{"compound": "InF3", "space_group": "R-3c", "method": "r²SCAN+rVV10", "DOS effective mass of electrons mde [m0]": 0.49, "smallest principal value of the conduction-band effective mass tensor [m0]": 0.46, "largest principal value of the conduction-band effective mass tensor [m0]": 0.52, "CB to CB+1 separation ΔE at the CBM k-point [eV]": 5.00, "m*_DOS,h [m0]": 22.87, "smallest principal effective mass of holes [m0]": 6.14}
{"compound": "HgCd2F6", "space_group": "I4/mmm", "method": "r²SCAN+rVV10", "DOS effective mass of electrons mde [m0]": 0.40, "smallest principal value of the conduction-band effective mass tensor [m0]": 0.40, "largest principal value of the conduction-band effective mass tensor [m0]": 0.42, "CB to CB+1 separation ΔE at the CBM k-point [eV]": 3.29, "m*_DOS,h [m0]": 38.77, "smallest principal effective mass of holes [m0]": 10.84}
{"compound": "CsTlSnCl6", "space_group": "F-43m", "method": "r²SCAN+rVV10", "DOS effective mass of electrons mde [m0]": 0.50, "smallest principal value of the conduction-band effective mass tensor [m0]": 0.51, "largest principal value of the conduction-band effective mass tensor [m0]": 0.51, "CB to CB+1 separation ΔE at the CBM k-point [eV]": 3.99, "m*_DOS,h [m0]": 9.18, "smallest principal effective mass of holes [m0]": 2.08}
{"compound": "Li2Al2TeO7", "space_group": "R32", "method": "r²SCAN+rVV10", "DOS effective mass of electrons mde [m0]": 0.74, "smallest principal value of the conduction-band effective mass tensor [m0]": 0.67, "largest principal value of the conduction-band effective mass tensor [m0]": 0.83, "CB to CB+1 separation ΔE at the CBM k-point [eV]": 3.45, "m*_DOS,h [m0]": 4.71, "smallest principal effective mass of holes [m0]": 1.44}
{"compound": "YBiCl6", "space_group": "R3", "method": "r²SCAN+rVV10", "DOS effective mass of electrons mde [m0]": 6.03, "smallest principal value of the conduction-band effective mass tensor [m0]": 4.41, "largest principal value of the conduction-band effective mass tensor [m0]": 15.66, "CB to CB+1 separation ΔE at the CBM k-point [eV]": 0.51, "m*_DOS,h [m0]": 14.10, "smallest principal effective mass of holes [m0]": 6.03}
{"compound": "Cu2TiF6", "space_group": "P-31m", "method": "r²SCAN+rVV10", "DOS effective mass of electrons mde [m0]": 15.38, "smallest principal value of the conduction-band effective mass tensor [m0]": 6.82, "largest principal value of the conduction-band effective mass tensor [m0]": 15.23, "CB to CB+1 separation ΔE at the CBM k-point [eV]": 0.14, "m*_DOS,h [m0]": 39.11, "smallest principal effective mass of holes [m0]": 14.20}
{"compound": "monoclinic Ga2O3", "method": "r²SCAN+rVV10", "DOS effective mass of electrons mde [m0]": 0.26, "smallest principal value of the conduction-band effective mass tensor [m0]": 0.26, "largest principal value of the conduction-band effective mass tensor [m0]": 0.27, "CB to CB+1 separation ΔE at the CBM k-point [eV]": 3.37, "m*_DOS,h [m0]": 7.15, "smallest principal effective mass of holes [m0]": 2.30, "expt.": "electron mass = 0.28 m_e (β)"}
{"compound": "NaSbClF5", "space_group": "P1", "method": "r²SCAN+rVV10", "DOS effective mass of electrons mde [m0]": 0.93, "smallest principal value of the conduction-band effective mass tensor [m0]": 0.79, "largest principal value of the conduction-band effective mass tensor [m0]": 1.15, "CB to CB+1 separation ΔE at the CBM k-point [eV]": 4.43, "m*_DOS,h [m0]": 16.28, "smallest principal effective mass of holes [m0]": 5.21}
{"compound": "Ag2MgF4", "space_group": "I4/mmm", "method": "DFT-r2SCAN", "DOS effective mass of electrons mde [m0]": 0.50, "smallest principal value of the conduction-band effective mass tensor [m0]": 0.47, "largest principal value of the conduction-band effective mass tensor [m0]": 0.52, "CB to CB+1 separation ΔE at the CBM k-point [eV]": 4.32, "m*_DOS,h [m0]": 20.91, "smallest principal effective mass of holes [m0]": 5.33}
{"compound": "tetragonal PbWO4", "method": "r²SCAN+rVV10", "DOS effective mass of electrons mde [m0]": 4.66, "smallest principal value of the conduction-band effective mass tensor [m0]": 0.77, "largest principal value of the conduction-band effective mass tensor [m0]": 19.71, "CB to CB+1 separation ΔE at the CBM k-point [eV]": 0.58, "m*_DOS,h [m0]": 4.68, "smallest principal effective mass of holes [m0]": 1.24}
{"compound": "CsIF6", "space_group": "R-3", "method": "DFT-r2SCAN", "DOS effective mass of electrons mde [m0]": 7.78, "smallest principal value of the conduction-band effective mass tensor [m0]": 3.93, "largest principal value of the conduction-band effective mass tensor [m0]": 4.26, "CB to CB+1 separation ΔE at the CBM k-point [eV]": 0.19, "m*_DOS,h [m0]": 26.18, "smallest principal effective mass of holes [m0]": 17.93}
{"compound": "CdThV2O8", "space_group": "I-4m2", "method": "r²SCAN+rVV10", "DOS effective mass of electrons mde [m0]": 1.48, "smallest principal value of the conduction-band effective mass tensor [m0]": 1.57, "largest principal value of the conduction-band effective mass tensor [m0]": 1.59, "CB to CB+1 separation ΔE at the CBM k-point [eV]": 0.20, "m*_DOS,h [m0]": 7.11, "smallest principal effective mass of holes [m0]": 4.21}
{"compound": "delafossite AgScO2", "method": "r²SCAN+rVV10", "DOS effective mass of electrons mde [m0]": 0.79, "smallest principal value of the conduction-band effective mass tensor [m0]": 0.30, "largest principal value of the conduction-band effective mass tensor [m0]": 1.35, "CB to CB+1 separation ΔE at the CBM k-point [eV]": 2.17, "m*_DOS,h [m0]": 3.89, "smallest principal effective mass of holes [m0]": 0.79}
{"compound": "LiGeBO4", "space_group": "I-4", "method": "r²SCAN+rVV10", "DOS effective mass of electrons mde [m0]": 0.58, "smallest principal value of the conduction-band effective mass tensor [m0]": 0.54, "largest principal value of the conduction-band effective mass tensor [m0]": 0.62, "CB to CB+1 separation ΔE at the CBM k-point [eV]": 2.89, "m*_DOS,h [m0]": 13.74, "smallest principal effective mass of holes [m0]": 3.76}
{"compound": "ZnThTeO6", "space_group": "P312", "method": "r²SCAN+rVV10", "DOS effective mass of electrons mde [m0]": 0.71, "smallest principal value of the conduction-band effective mass tensor [m0]": 0.66, "largest principal value of the conduction-band effective mass tensor [m0]": 0.78, "CB to CB+1 separation ΔE at the CBM k-point [eV]": 1.96, "m*_DOS,h [m0]": 7.57, "smallest principal effective mass of holes [m0]": 2.65}
{"compound": "TlScF6", "space_group": "R-3", "method": "DFT-r2SCAN", "DOS effective mass of electrons mde [m0]": 0.94, "smallest principal value of the conduction-band effective mass tensor [m0]": 0.92, "largest principal value of the conduction-band effective mass tensor [m0]": 1.01, "CB to CB+1 separation ΔE at the CBM k-point [eV]": 3.28, "m*_DOS,h [m0]": 15.31, "smallest principal effective mass of holes [m0]": 7.94}